Calculated properties

compound & case & theory & remark & quadrupole coupling C_Q of ¹⁷O [MHz] & field-gradient asymmetry η \\
\hline
amorphous form of InGaZnO4 & O atom (bonded to 1 In, 2 Ga and 1 Zn; 3.23 Å from the defect) at an O vacancy (charge +2; the missing O was bonded to 3 In and 1 Ga; nearest metals Ga at 2.1 Å, In at 2.3 Å, In at 2.4 Å, In at 2.5 Å and Zn at 3.1 Å) & r2SCAN meta-GGA & such values missed their lab check; a learned potential made the glass; includes a lasting rearrangement of the glass & 2.76 & 0.74 \\